DFT results

crystal; symmetry; system; theory; remark; surface energy [J/m²]
Sn4GeSi3; P-43m; (110) facet; DFT (r2SCAN); may be polar; 1.0